At the rev-vdW-DF2 level, the (001) facet of WPt (Pmma, No. 51) (10.0 Å thick film) shows a calculated energy gap of 0.00 eV.